Simulation summary

* BeAg2I4 (space group I-42m): GFN1-xTB (tight binding) θD^el 118.9 K
* PbS2Se2Sn3 (space group Cmmm, No. 65): LDA θD^el 259.1 K
* GeO8SiSn2 (space group I-4m2, No. 119): PBEsol θD^el 555.8 K
* CdS2SeTeZn3 (space group Pmm2, No. 25): PBEsol θD^el 257.9 K